HSE06+D3(BJ)//r²SCAN+rVV10 gives a 2-atom Ni cluster on α-cristobalite SiO2(101) with 4.9 F per nm² (lowest form found, unreacted with the surface) (remark: the same calculation in r2SCAN+rVV10 missed its lab check; rests on an intact structure that is metastable against reacting with the surface; the flat form isn't level) a binding energy per atom against free atoms (positive if bound) of 1.21 eV. rev-vdW-DF2 gives Ni_5 adsorbed on a 2D h-BN monolayer (lowest-energy isomer identified, without surface reaction) (remark: the same calculation in r2SCAN+rVV10 missed its lab check; the program warned about an electronic state) a binding energy per atom against free atoms (positive if bound) of 2.72 eV. r²SCAN+rVV10 gives Sb ad-cluster of 6 atoms on a freestanding MoS2 sheet one layer thick, lacking one in 16 of its top S atoms (lowest-energy isomer identified, without surface reaction) (remark: this method missed its lab check) a binding energy per atom against free atoms (positive if bound) of 2.66 eV. HSE06+D3(BJ)//r²SCAN+rVV10 predicts that a 6-atom Ta cluster on CH3-terminated Si(111), with one CH3 per top-layer Si atom (lowest-energy isomer identified, without surface reaction) (remark: the same calculation in r2SCAN+rVV10 missed its lab check) has a binding energy per atom against free atoms (positive if bound) of 4.65 eV. DFT (PBEsol) predicts that a 5-atom Pt cluster on the bare TaC(100) surface (lowest-energy isomer identified, without surface reaction) (remark: the same calculation in r2SCAN+rVV10 missed its lab check; a larger cell may hold a lower, longer shape; the program warned about an electronic state) has a binding energy per atom against free atoms (positive if bound) of 6.00 eV. HSE06+D3(BJ)//r²SCAN+rVV10 gives a 4-atom In cluster on bare AlN(10-10) (lowest form found, unreacted with the surface) (remark: the same calculation in r2SCAN+rVV10 missed its lab check) a binding energy per atom against free atoms (positive if bound) of 2.61 eV and an energy to split into adsorbed clusters of 2 and 2 atoms of 1.13 eV. DFT (PBEsol) predicts that adsorbed Pt cluster of size n = 5 on Al(111) (lowest-energy isomer identified, without surface reaction) (remark: the same calculation in r2SCAN+rVV10 missed its lab check; a larger cell may hold a lower, longer shape; rests on an intact structure that is metastable against reacting with the surface; the program warned about an electronic state) has a binding energy per atom against free atoms (positive if bound) of 6.92 eV. rev-vdW-DF2 gives an adsorbed tin cluster of 5 atoms on single-layer WSe2 (lowest-energy isomer identified, without surface reaction) (remark: the same calculation in r2SCAN+rVV10 missed its lab check; the program warned about an electronic state) a binding energy per atom against free atoms (positive if bound) of 2.63 eV. r²SCAN+rVV10 in VASP gives a 4-atom titanium nucleus on the graphene surface (lowest-energy isomer identified, without surface reaction) (remark: this method missed its lab check) a binding energy per atom against free atoms (positive if bound) of 2.78 eV. r²SCAN+rVV10 gives a 4-atom Pd cluster on the bare TiN(100) surface (lowest-energy isomer identified, without surface reaction) (remark: this method missed its lab check) a binding energy per atom against free atoms (positive if bound) of 3.48 eV and an energy to split into adsorbed clusters of 2 and 2 atoms of 1.30 eV. HSE06+D3(BJ)//r²SCAN+rVV10 gives Ag_4/Ge(100)-p(2×2), clean, asymmetric dimers (lowest-energy isomer identified, without surface reaction) (remark: the same calculation in r2SCAN+rVV10 missed its lab check) a binding energy per atom against free atoms (positive if bound) of 2.51 eV and an energy to split into adsorbed clusters of 2 and 2 atoms of 0.57 eV. rev-vdW-DF2 gives Pt2 adsorbed on single-layer 1T-SnS2 (best structure found, including reacted configurations) (remark: the same calculation in r2SCAN+rVV10 missed its lab check; it reacts with the surface, and a lower structure may well be missing; the program warned about an electronic state) a binding energy per atom against free atoms (positive if bound) of 5.31 eV.